Compound	Symmetry	System	Theory	Total spin population on the Ir atoms [electrons]	Total spin population on the O atoms [electrons]	Total spin population on the Si atoms [electrons]
alpha-quartz SiO2	P3221	interstitial Ir, charge +2, spin 1/2, about C1 symmetry	r2SCAN on HSE06 geometries	0.84	0.16	0.00